Computed values

rhombohedral Mg2Ir3Ga2 (R-3m) by r²SCAN → electrons per atom (filled shells, Ir 5d) 8.3, band centre from the Fermi level (filled shells, Ir 5d) -2.41 eV, electrons per atom (filled shells, Ga 4s) 1.2, band centre from the Fermi level (filled shells, Ga 4s) -7.08 eV, electrons per atom (filled shells, Ga 4p) 2.4, band centre from the Fermi level (filled shells, Ga 4p) -3.72 eV
tetragonal ordered Pd7In0.5Al0.5 (P4/mmm) by r²SCAN → volume 15.1 Å³ per atom
Nb6VFe (I4/mmm) by r²SCAN → plasma frequency 4.52 eV, rms Fermi velocity 3.88 ×10⁵ m/s, resistivity times mean free path 10.1 ×10⁻¹⁶ Ω m², lowest plasma frequency 3.01 eV, highest plasma frequency 5.11 eV, resistivity times mean free path along best axis 8.00 ×10⁻¹⁶ Ω m²
orthorhombic La6Co2Ge (Immm) by r²SCAN → electrons per atom (filled shells, Ge 4s) 1.4, band centre from the Fermi level (filled shells, Ge 4s) -8.07 eV, electrons per atom (filled shells, Ge 4p) 2.9, band centre from the Fermi level (filled shells, Ge 4p) -1.98 eV
tetragonal CoGaTeO6 (P4_2nm) by HSE → calculated least direct gap 3.29 eV, calculated band gap with spin-orbit coupling 3.29 eV
hexagonal ThGa2 (P6/mmm) by r²SCAN → absorption of a small sphere in water (400 to 700 nm) 13 μm²/μm³, absorption of a small sphere in water (700 to 1350 nm) 3.9 μm²/μm³
monoclinic La2YNi4Ga2 (C2/m) by r²SCAN → plasma frequency 2.86 eV, rms Fermi velocity 3.13 ×10⁵ m/s, resistivity times mean free path 20.4 ×10⁻¹⁶ Ω m², lowest plasma frequency 2.20 eV, highest plasma frequency 3.59 eV, resistivity times mean free path along best axis 14.1 ×10⁻¹⁶ Ω m²
trigonal Pd13Tl9 (P-3m1) by r²SCAN → states at Fermi level with spin-orbit coupling 0.32 per eV per atom
tetragonal ScMn2B2 (I4/mmm) by r²SCAN → plasma frequency 3.79 eV, rms Fermi velocity 3.90 ×10⁵ m/s, resistivity times mean free path 13.9 ×10⁻¹⁶ Ω m², lowest plasma frequency 2.32 eV, highest plasma frequency 4.34 eV, resistivity times mean free path along best axis 10.6 ×10⁻¹⁶ Ω m²
Be2(BO3)(OH)·H2O (P1) by HSE → calculated band gap 7.48 eV
cubic TiNiIrZn (F-43m) by r²SCAN → colour CIELAB (L*) 75, colour CIELAB (a*) 0.00, colour CIELAB (b*) -1, colour CIELAB (C*) 1
cubic ordered Ta0.5Nb0.5V2 (F-43m) by r²SCAN → volume 15.0 Å³ per atom